With HSE06 hybrid DFT, we obtain for Cu4AgLuS4 (P2_1/c, no. 14) a calculated min. direct gap of 1.84 eV, a crystallographic density D_x of 6.57 g/cc and an energy relative to competing phases of 32 meV per atom. Calculations on TlBi2InTe4 (R-3m) with r²SCAN+rVV10 yield a crystallographic density D_x of 7.65 g/cc, an energy relative to competing phases of 36 meV per atom and a cohesion energy of 2.83 eV per atom.